Simulation summary

When FeB (Pnma) is measured, the formation enthalpy is -71.13 kJ/mol (298 K). With PBE, we obtain for β-FeB in Pnma (in the ferromagnetic phase) a ΔE_f of -0.4 eV/atom.